Simulation summary

Li2CdPO3N [Pmn21] by a calculation of effective masses (r2SCAN on HSE06's structure, without spin-orbit coupling) -> energy of the lowest opposite-spin conduction state above the conduction band minimum 0.00 eV, interband spacing to the next-higher band at the electron band edge 1.66 eV, minimum splitting between the top two valence bands near the VBM 0.00 eV, lowest hole effective mass in any crystal direction 4.13 mₑ, maximum eigenvalue of the hole effective-mass tensor 21.5 mₑ, magnitude of the exchange splitting of the valence band edge 0.00 eV
Zr3SnO8 [P2] by a calculation of effective masses (r2SCAN on HSE06's structure, without spin-orbit coupling) -> energy of the lowest opposite-spin conduction state above the conduction band minimum 0.00 eV, interband spacing to the next-higher band at the electron band edge 0.89 eV, minimum splitting between the top two valence bands near the VBM 0.02 eV, lowest hole effective mass in any crystal direction 1.99 mₑ, maximum eigenvalue of the hole effective-mass tensor 7.23 mₑ, magnitude of the exchange splitting of the valence band edge 0.00 eV
Zn5BeSe4Br4 [Cmm2] by a calculation of effective masses (r2SCAN on HSE06's structure, without spin-orbit coupling) -> energy of the lowest opposite-spin conduction state above the conduction band minimum 0.00 eV, interband spacing to the next-higher band at the electron band edge 1.23 eV, minimum splitting between the top two valence bands near the VBM 0.04 eV, lowest hole effective mass in any crystal direction 0.34 mₑ, magnitude of the exchange splitting of the valence band edge 0.00 eV, splitting between the top two valence bands at the VBM 0.13 eV
Li2GeSiO2N2 [Pmn21] by a calculation of effective masses (r2SCAN on HSE06's structure, without spin-orbit coupling) -> energy of the lowest opposite-spin conduction state above the conduction band minimum 0.00 eV, interband spacing to the next-higher band at the electron band edge 1.60 eV, minimum splitting between the top two valence bands near the VBM 0.57 eV, lowest hole effective mass in any crystal direction 0.56 mₑ, magnitude of the exchange splitting of the valence band edge 0.00 eV, splitting between the top two valence bands at the VBM 0.72 eV
thortveitite-type In2Si2O7 by a calculation of effective masses (r2SCAN on HSE06's structure, without spin-orbit coupling) -> energy of the lowest opposite-spin conduction state above the conduction band minimum 0.00 eV, interband spacing to the next-higher band at the electron band edge 3.56 eV, minimum splitting between the top two valence bands near the VBM 0.00 eV, lowest hole effective mass in any crystal direction 2.43 mₑ, maximum eigenvalue of the hole effective-mass tensor 23.5 mₑ, magnitude of the exchange splitting of the valence band edge 0.00 eV
Zn8Se7S [F-43m] by a calculation of effective masses (r2SCAN on HSE06's structure, without spin-orbit coupling) -> energy of the lowest opposite-spin conduction state above the conduction band minimum 0.00 eV, interband spacing to the next-higher band at the electron band edge 1.16 eV, minimum splitting between the top two valence bands near the VBM 0.00 eV, lowest hole effective mass in any crystal direction 0.68 mₑ, maximum eigenvalue of the hole effective-mass tensor 0.68 mₑ, magnitude of the exchange splitting of the valence band edge 0.00 eV
GaTeCl [Pbca] by a calculation of effective masses (r2SCAN on HSE06+D3's structure, without spin-orbit coupling) -> energy of the lowest opposite-spin conduction state above the conduction band minimum 0.00 eV, interband spacing to the next-higher band at the electron band edge 0.20 eV, minimum splitting between the top two valence bands near the VBM 0.00 eV, lowest hole effective mass in any crystal direction 0.70 mₑ, maximum eigenvalue of the hole effective-mass tensor 3.11 mₑ, magnitude of the exchange splitting of the valence band edge 0.00 eV
Mg2InPN4 [Pmn21] by a calculation of effective masses (r2SCAN on HSE06's structure, without spin-orbit coupling) -> energy of the lowest opposite-spin conduction state above the conduction band minimum 0.00 eV, interband spacing to the next-higher band at the electron band edge 1.52 eV, minimum splitting between the top two valence bands near the VBM 0.41 eV, lowest hole effective mass in any crystal direction 0.84 mₑ, maximum eigenvalue of the hole effective-mass tensor 8.17 mₑ, magnitude of the exchange splitting of the valence band edge 0.00 eV
Lu2Sn2O7 [P41212] by a calculation of effective masses (r2SCAN on HSE06's structure, without spin-orbit coupling) -> energy of the lowest opposite-spin conduction state above the conduction band minimum 0.00 eV, interband spacing to the next-higher band at the electron band edge 1.76 eV, minimum splitting between the top two valence bands near the VBM 0.00 eV, lowest hole effective mass in any crystal direction 6.30 mₑ, maximum eigenvalue of the hole effective-mass tensor 17.65 mₑ, magnitude of the exchange splitting of the valence band edge 0.00 eV
HfTa2TeO10 [I-4m2] by a calculation of effective masses (r2SCAN on HSE06's structure, without spin-orbit coupling) -> energy of the lowest opposite-spin conduction state above the conduction band minimum 0.00 eV, interband spacing to the next-higher band at the electron band edge 1.91 eV, minimum splitting between the top two valence bands near the VBM 0.38 eV, lowest hole effective mass in any crystal direction 0.86 mₑ, magnitude of the exchange splitting of the valence band edge 0.00 eV, splitting between the top two valence bands at the VBM 0.47 eV
AlTeBr [Pbca] by a calculation of effective masses (r2SCAN on HSE06+D3's structure, without spin-orbit coupling) -> energy of the lowest opposite-spin conduction state above the conduction band minimum 0.00 eV, interband spacing to the next-higher band at the electron band edge 0.06 eV, minimum splitting between the top two valence bands near the VBM 0.00 eV, lowest hole effective mass in any crystal direction 1.28 mₑ, maximum eigenvalue of the hole effective-mass tensor 3.83 mₑ, magnitude of the exchange splitting of the valence band edge 0.00 eV